{"formula": "clean surface of Al2O3 in the amorphous phase", "case": "Cl atom (in Cl3Ti; bonded to Ti, and to Al of the surface) of reacted TiCl4 (split into Cl3Ti (on Al and O) and Cl (on Al)), coverage 0.90 per nm²", "xc": "r2SCAN on r2SCAN+rVV10 geometries", "remark": "one small patch, and a learned potential made the glass; other products may be lower", "Bader charge of Cl (ground state) [e]": -0.70, "Bader charge of Cl (with the core hole, counting its charge) [e]": 0.02, "adsorbate's gain of Bader electrons with the core hole (which overstates the charge transfer)": 0.19}
{"formula": "bare (110) face of tungsten", "case": "reaction [C5H4N]* + Mo(NtBu)2(NMe2)2 → NMe2* + [C5H4N]Mo(NtBu)2(NMe2)* (Mo(NtBu)2(NMe2)2 = bis(tert-butylimido)bis(dimethylamido)molybdenum) at a full inhibitor layer of pyridine (bound by pyridine → C5H4N* + ½ H2; 4.7 per nm²), 1.48 nm² cell, gas at 10 Pa", "xc": "transition-state theory on rev-vdW-DF2//r2SCAN+rVV10", "remark": "not checked against measurements; from a constrained structure, not a true saddle; the final products' energy is unknown; with estimated vibrations", "log10 of the net rate per site in s⁻¹, ignoring competing reactions (150 °C)": -65.5, "log10 of the net rate per site in s⁻¹, ignoring competing reactions (250 °C)": -54.3, "log10 of the net rate per site in s⁻¹, ignoring competing reactions (350 °C)": -46.6}
{"formula": "free pair of neutral chlorine and arsenic atoms", "case": "lowest electronic state found, positive if the As end is positive", "xc": "scalar-relativistic r2SCAN", "dipole moment (0.2 Å apart) [D]": -0.50, "dipole moment (0.25 Å apart) [D]": -1.58, "dipole moment (0.3 Å apart) [D]": -3.34, "dipole moment (0.35 Å apart) [D]": -4.21, "dipole moment (0.4 Å apart) [D]": -3.44, "dipole moment (0.45 Å apart) [D]": -1.92}
{"formula": "bare (110) face of molybdenum", "case": "reaction Hf(OiPr)4 → Hf(OiPr)3* + OiPr* (Hf(OiPr)4 = tetraisopropoxohafnium), 1.54 nm² cell, gas at 10 Pa", "xc": "transition-state theory on optB88-vdW//r2SCAN+rVV10", "remark": "r2SCAN+rVV10 missed its lab check on sticking probabilities", "log10 of the rate constant of the reaction from the adsorbed state in s⁻¹ (250 °C)": 8.8}
{"formula": "surface reaction CH3CC_ads → CH2CC_ads + H_ads on CoSi(100), Co/Si termination", "xc": "r2SCAN+rVV10//rev-vdW-DF2", "remark": "the same calculation in rev-vdW-DF2 missed its lab check; the slab's lower magnetic state isn't used", "activation barrier from the adsorbed reactant [eV]": 0.82}
{"formula": "β-Si3N4(0001) with a mixed termination of 6.0 NH2 nm⁻² and 6.0 NH nm⁻²", "case": "etch step (*N)2(*NH)Si(SH) + H2O(g) → (*N)2(*NH)Si(OH) + H2S(g) (H2O replacing SH), 1.50 nm² cell", "xc": "transition-state theory on rev-vdW-DF2//r2SCAN+rVV10", "remark": "r2SCAN+rVV10 missed its lab check on barriers; a higher saddle may lie on the way", "log10 of the rate of crossing the barrier in s⁻¹ (from the gas at 1 Torr, per free site, 25 °C)": -20.8, "log10 of the rate of crossing the barrier in s⁻¹ (from the gas at 1 Torr, per free site, 250 °C)": -11.1, "log10 of the rate of crossing the barrier in s⁻¹ (from the gas at 1 Torr, per free site, 600 °C)": -5.9, "log10 of the rate constant of crossing the barrier in s⁻¹ (from the adsorbed state, 25 °C)": -16.7, "log10 of the rate constant of crossing the barrier in s⁻¹ (from the adsorbed state, 250 °C)": -4.7, "log10 of the rate constant of crossing the barrier in s⁻¹ (from the adsorbed state, 600 °C)": 1.7}
{"formula": "non-crystalline SiO2 with 4.1 surface OH groups per square nanometer", "case": "reaction [C2H3O2]* + HfCp(NMe2)3 → NMe2* + [C2H3O2]Hf(C5H5)(NMe2)2 (HfCp(NMe2)3 = (cyclopentadienyl)tris(dimethylamido)hafnium) at a full inhibitor layer of acetic acid (bound by AcOH + OH* → C2H3O2* + H2O; 3.4 per nm²), less one molecule per cell,, 1.45 nm² cell, gas at 10 Pa", "xc": "transition-state theory on HSE06-D3(BJ)//r2SCAN+rVV10", "remark": "not checked against measurements; an unconfirmed saddle; one patch of a glass that a learned potential made; the separated products may be too high; the slab has a lower form; with estimated vibrations", "log10 of the net rate per site in s⁻¹, ignoring competing reactions (150 °C)": -9.8, "log10 of the net rate per site in s⁻¹, ignoring competing reactions (250 °C)": -8.9, "log10 of the net rate per site in s⁻¹, ignoring competing reactions (350 °C)": -8.3}
{"formula": "4H-SiC (P63mc) with Al on 1.56% of the Si sites (7.6×10²⁰ cm⁻³)", "case": "periodic array of neutral dopants, site beside 4 C (hexagonal), at the undoped r2SCAN lattice, site symmetry 3m, no spin-orbit coupling", "xc": "DFT-r2SCAN", "remark": "the same calculation in HSE06 missed its lab check; another form is close in energy, and other methods may prefer it", "optical effective mass along c (undoped host with as many holes in rigid bands) [m_e]": 1.07, "optical effective mass perpendicular to c (undoped host with as many holes in rigid bands) [m_e]": 1.12}